Crystal & System & Theory & Remark & Result \\
\hline
methylated amorphous SiO2 (a model of SiOCH), with 2.8 Si-CH3 and 1.4 OH per nm², carrying the product of O-H* + Ru(PhEt)(Et-chd) → O-Ru(PhEt)(Et-chd·H)* & reaction Ru(PhEt)(Et-chd·H)* + H2 → Ru(Et-chd·H)(H2)* + PhEt (with further changes of bonds), surface cell area 1.45 nm², p = 10 Pa & transition-state theory on HSE06-D3(BJ)//r2SCAN+rVV10 & not checked against measurements; a structure isn't fully relaxed; one patch of a glass that a learned potential made; other bonds change too; the slab may have a lower form; with estimated vibrations & Arrhenius activation energy of desorption of the gaseous product (250 °C) 0.50 eV; log10 of the rate constant of desorption of the gaseous product in s⁻¹ (250 °C) 12.0 \\
asymmetric 33.6° grain boundary (-2 -13 5)/(-3 -3 2) (Σ33) in CsCl-type ScAl & - & r²SCAN & a lower structure may exist; may depend on the cell's size & radius of the largest interstitial hole, to the nearest nucleus 2.18 Å \\